With r2SCAN+rVV10//rev-vdW-DF2, we obtain for the reaction Ru(cymene)(chd)* + O* → Ru(chd)* + cyclo[C(CH(CH3)2)CHCHC(CH3)(O)CHCH]* on Ru(10-11) (chd: 1,3-cyclohexadiene, cymene: p-cymene) (remark: the same calculation in rev-vdW-DF2 missed its lab check; the path may rise further; only an estimate, as no saddle converged) a reaction barrier referenced to the separately adsorbed reactants of 1.72 eV.
With HSE06, we obtain for a platinum interstitial defect in MgSe8Zn7 [F-43m, #216] (ordered alloy) (remark: a lower state may be missing; this method missed its lab check on levels) a FWHM at 300 K of the luminescence from electron capture by a centre of charge +1 of 0.28 eV.
Calculations on Ga on Zr's site next to Nb on Zr's site in monoclinic ZrO2 [P21/c] (charge -1, spin 1/2, about C1 symmetry, nucleus: Zr with 7 O at 2.06 to 2.27 Å, 3.43 Å from the atom with the most spin) with r2SCAN on HSE06 geometries (remark: not checked against measurements) yield a ⁹¹Zr quadrupole coupling constant CQ of -23.0 MHz.
Calculations on HF-induced Ti–O bond scission in TiF3-OSi(OH)3 (a cluster representing titanium silicate) in water (3 additional explicit water molecules, 1 M etchant, pathway in which the metal first binds the incoming group) with LC-ωPBE-D3(BJ)/SMD//B3LYP-D4 (remark: this method missed its lab check; includes the metal's uptake of water; the metal may hold too few waters; forms with a further bridge, which can be much lower, were left out) yield a relative Gibbs energy of the pre-reactive complex (25 °C, separated reactants as zero) of -24.8 kJ/mol, a Gibbs free energy of the first transition state (Ti-F bond formation and H transfer) relative to the separated reactants at 25 °C of 2.5 kJ/mol, a ΔG(INT1) at 25 °C relative to separated reactants (scissile bond intact, incoming non-water ligand coordinated to the metal) of -28.7 kJ/mol, a second-intermediate free energy referenced to the free reactants (bond not yet broken, entering group other than water bonded to the metal, 25 °C) of -44.1 kJ/mol, a free energy at 25 °C of the third activated complex (cleavage of the Ti-O bond) with the separated reactants taken as zero of -7.4 kJ/mol and a free energy of the product complex with respect to the isolated reactants at 25 °C of -40.3 kJ/mol.
Calculations on HfSSe (S-Hf-Se from the top) on GaSe in the AbbA CaB stacking (stacking written from the bottom layer up, anion sites capitalized, lattice mismatch fully accommodated by strain) with HSE06 on r2SCAN+rVV10 geometries (remark: not checked against measurements) yield a valence-band maximum (VBM) energy referenced to the upper vacuum level, at a fraction 0.17 of the path from Γ to K of -6.142 eV, a fraction of the VBM state localized on layer 1 from the bottom of 86 %, a fraction of the VBM state localized on layer 2 from the bottom of 14 %, a CBM at M vs. vacuum (top surface) of -4.757 eV, a CBM weight on layer 1 from the bottom of 0.00 % and a CBM weight on layer 2 from the bottom of 100 %.
Calculations on thermal-mode ALD W on W(110) (precursor: WCl5, co-reactant: (CH3)3CNH2) (doses: 10 Pa for 2 s then 100 Pa for 10 s, with 5 s purges) with a mean-field microkinetic model on rev-vdW-DF2 (worse than guessing on published processes) (remark: this model missed its lab check; no growth of W; that may be false, as this functional puts deposition too far uphill) yield a net W growth per cycle at 100 °C of 0.00 atoms/nm², a net W growth per cycle at 300 °C of 0.00 atoms/nm² and a net W growth per cycle at 400 °C of 0.00 atoms/nm².
With ωB97M-V//ωB97X-D3(BJ), we obtain for gaseous Cr(CO)5(OH2) (name: aquapentacarbonylchromium) (remark: not checked against measurements) an adiabatic EA with the anion optimized to a complex of weakly interacting fragments of 1.45 eV and an anion vertical detachment energy (anion consists of loosely bound fragments) of 2.57 eV.
Calculations on substitutional aluminum on the silicon site next to substitutional zirconium on the silicon site in quartz (silicon dioxide) [P3_221, #154] (charge 0, spin 1/2, about C1 symmetry, nucleus: Al with 4 O at 1.69 to 1.80 Å, part of the defect, 1.8 Å from the atom with the most spin) with HSE06 (remark: HSE06, which gave the structure, may spread the hole too far) yield a ²⁷Al nuclear quadrupole coupling constant (NQCC) of 15.0 MHz, a ηQ of 0.58, a spin-up minus spin-down electron count in the atom's Voronoi cell of -0.012 electrons, a net s-electron spin within the atom's projector augmented-wave sphere of -0.003 electrons, an atomic p spin population ρp (PAW sphere) of -0.007 electrons and a d-orbital spin population in the atom's PAW sphere of -0.003 electrons.
Calculations on a hydroxyl's O at an O vacancy holding two H (charge +2) in amorphous In-Ga oxide (In:Ga = 3:1) with r2SCAN ΔSCF (remark: a learned potential made the glass; some sites include a lasting rearrangement of the glass) yield an O 1s XPS BE shift variability between sites (1 SD, n = 8) of 0.45 eV.
With G0W0@ωB97X-D3(BJ)//ωB97X-D3(BJ), we obtain for gaseous Sn(SiMe3)Cl3 (name: trichloro(trimethylsilyl)tin) (remark: not checked against measurements) a binding energy of occupied level 2 counted down from the HOMO, degenerate levels counted once of 11.4 eV, a binding energy of occupied level 3 counted down from the HOMO, degenerate levels counted once of 11.8 eV, a binding energy of occupied level 4 counted down from the HOMO, degenerate levels counted once of 12.0 eV, a binding energy of occupied level 5 counted down from the HOMO, degenerate levels counted once of 12.4 eV, a binding energy of occupied level 6 counted down from the HOMO, degenerate levels counted once of 13.1 eV and a binding energy of occupied level 7 counted down from the HOMO, degenerate levels counted once of 14.4 eV.
Calculations on Cu(CF3C(O)CC(CF3)O)(hfac) adsorbed on Al/Cu-terminated θ-CuAl2(101) (hfac: hexafluoroacetylacetonate) with rev-vdW-DF2 (remark: the surface itself rearranges) yield a shortest Cu-Al distance (adsorbate Cu, surface Al) of 2.37 Å, a shortest Cu-Cu bond length at the adsorbate/surface interface of 2.39 Å, a shortest O-Al distance (adsorbate O, surface Al) of 1.78 Å, a shortest C-Al distance (adsorbate C, surface Al) of 2.04 Å, a longest O–C bond in the adsorbed species of 1.34 Å and a d_max(C-C) within the adsorbate of 1.55 Å.
With rev-vdW-DF2, we obtain for an ordered monolayer of the carboxylic acid C7H5F9O2 (R-COOH → RCOO* + ½ H2, R = 1H,1H,2H,2H-perfluorohexyl) on bare Al(111) (3.63 molecules per nm², 1 per cell) a number of gauche dihedrals in the tail chains of 0 per cell, a ⟨N_bonds⟩ (molecule–surface) of 2 per molecule and a bond length ⟨r(O_mol–Al_surf)⟩ of 1.92 Å.
With r2SCAN with HSE06 band edges, we obtain for B on O's site in MgZnO2 [Pmc21] (an ordered alloy, on the 2a site with 2 Mg + 2 Zn neighbours at a mean 1.98 Å) (remark: the host's gap may be too narrow) a (2+/+) charge transition level above the VBM of 2.85 eV and a (2+/+) charge transition level below the CBM of 1.01 eV.
Calculations on a surface O atom (bonded to 4 Mg, and to Sn of the adsorbate; 0.4 Å above the adsorbate-free surface's top heavy atom) beside intact adsorbed Sn(NMe2)4 on clean (100) surface of MgO (adsorption density 0.71 nm⁻²) with HSE06 ΔSCF on r2SCAN+rVV10 geometries (remark: its lab check passed, but had no case like this) yield an O 1s core-level binding energy (CLBE, from the surface's pre-adsorption vacuum level, aligned to one measured peak) of 533.97 eV and an O 1s BE shift from the substrate signal of 0.28 eV.
Calculations on the band of the bend of OH bonded to two Zn (the lower in wavenumber of 2 such; 2 modes per cell) at the reacting site after the step O-MoO2Cl* + H2O → O-MoO2(OH)* + HCl (earlier: MoO2Cl2 binds at O-H and loses Cl as HCl) on a-InGaZnO4 (6.9 OH/nm²) (A_cell = 1.2 nm²) with r2SCAN+rVV10 (remark: not checked against measurements; one small patch, and a learned potential made the glass; the product may have lower forms) yield a surface-normal component of the infrared intensity per cell of 31 km/mol.
Calculations on the reaction Rh(C2H4)2(acac)* → Rh(C2H4)(acac)* + C2H4* on Rh(211) precovered with 7.9 O per nm² (1.78 nm² cell, acac: acetylacetonate) with rev-vdW-DF2 (remark: the surface itself rearranges; DFT didn't follow the whole path) yield a dTS(Rh-C), breaking bond of 3.16 Å, a ν‡ (magnitude of the imaginary frequency, fixed slab) of 52 cm-1, a net QTAIM charge on the adsorbate in the transition state of 0.38 e and a change in forward activation energy on including zero-point energy of -0.10 eV.
Calculations on Cl on Si's site near Si on Ti's site in Ti5Si3 (pentatitanium trisilicide) [P6_3/mcm, #193] (substituting one 4d Ti atom) with r2SCAN + defect scattering theory (remark: not checked against measurements; only the initial slope, as a whole at.% may add far less; probably only metastable against splitting into two defects) yield an average residual resistivity per at.% over crystal directions, dilute limit of 94.8 μΩ cm per at.%, a specific residual resistivity along the a axis (dilute limit) of 107 μΩ cm per at.% and an out-of-plane (c-axis) residual resistivity per at.%, dilute limit of 70.1 μΩ cm per at.%.
With transition-state theory on HSE06-D3(BJ)//r2SCAN+rVV10, we obtain for the reaction N-AlMeCl* + NH2 → N-AlMe(NH2)* + Cl (ligand's substitution by a radical; following N-H* + AlMe2Cl → N-AlMeCl* + CH4; the grafted Al is bonded to one N and one NH2 of the surface) on NH2/H-terminated AlN(10-10) (one NH2 per surface Al, one H per surface N) (lateral cell size 0.93 nm²) (remark: not checked against measurements; the products lie above the transition state) a log_10 k(300 °C) for barrier crossing by the adsorbed reactant (k in s⁻¹) of 2.6.
Calculations on substitutional molybdenum on the indium site next to a vacant indium site in cubic indium sesquioxide (charge +1, spin 1/2, on the In site with 6 O at a mean 2.18 Å and the In site with 6 O at a mean 2.19 Å, about C1 symmetry, nucleus: O with 3 In at 2.16 to 2.30 Å, with the most spin) with DD-PBE0 on HSE06 geometries (remark: this charge is never the stable one) yield a ¹⁷O isotropic hyperfine coupling constant of -43.0 MHz, an axial component of the ¹⁷O hyperfine tensor, (A∥ − A_iso)/2 of -128 MHz, a ¹⁷O nuclear quadrupole coupling e²Qq/h of -14.2 MHz and a spin-up minus spin-down electron count in the atom's Voronoi cell of 0.884 electrons.
With r2SCAN, we obtain for interstitial sodium atom at a pure-edge Lomer dislocation in C (carbon) [Fd-3m, #227] (Burgers vector 1/2⟨110⟩, line along ⟨110⟩, glide plane (001), core structure: 5/7 ring, one defect per 10.1 Å of line) (remark: this method missed its lab check in Si; the crystal between the cell's cores is strongly sheared) an Eb to the dislocation (Eb > 0 attractive), EF − E_VBM = 0.05 eV of 9.44 eV and an Eb to the dislocation (Eb > 0 attractive), EF − E_VBM = 3.5 eV of 12.16 eV.
Calculations on vacancy-mediated migration of germanium in MoP (molybdenum phosphide) [P-6m2, #187] (substituting for Mo, as a complex with a vacant Mo site) with r2SCAN (remark: a structure wasn't relaxed in its final electronic state) yield a Bader charge on Ge at the saddle point of 0.33 e, a magnetic moment of Ge at the transition state of 0 μ_B, a V_rel (saddle point) of 8.4 Å3, a minimum Ge-P distance at the transition state of 2.47 Å and a minimum Ge-Mo distance at the transition state of 2.83 Å.
With transition-state theory on r2SCAN+rVV10, we obtain for the reaction N-H* + SiBr4 → N-SiBr3* + HBr (first ligand exchange) on β-Si3N4(0001) with 6.0 NH2 and 6.0 NH per nm² (1.50 nm² cell) (remark: this method missed its lab check on barriers) a log10 of the reaction rate per free site (s⁻¹) from the gas phase at 1 Torr and 100 °C of 0.4, a log10 of the reaction rate per free site (s⁻¹) from the gas phase at 1 Torr and 200 °C of 0.4, a log10 of the reaction rate per free site (s⁻¹) from the gas phase at 1 Torr and 300 °C of 0.3, a log10 of the reaction rate per free site (s⁻¹) from the gas phase at 1 Torr and 400 °C of 0.4, a log_10 k(100 °C) for barrier crossing by the adsorbed reactant (k in s⁻¹) of 7.2 and a log_10 k(200 °C) for barrier crossing by the adsorbed reactant (k in s⁻¹) of 8.2.
Calculations on substitutional boron on the gallium site next to a vacant arsenic site in GaAs (gallium(III) arsenide) (charge +1, Cs symmetry, local vibrational mode: the 2nd highest of 3) with RPBE at r2SCAN's lattice yield a vibrational wavenumber in the harmonic approximation using a cell with 64 sites and a single k point of 624 cm-1.
Calculations on the transition state for gas-phase ligand exchange between Al(CH3)2Cl and SiF4 to give Al(CH3)ClF and SiF3CH3 (singlet-state reaction) with ωB97X-D3(BJ) yield a Si···C separation in the nascent bond of 2.29 Å and a Mayer bond order of the forming Si-C bond of 0.52.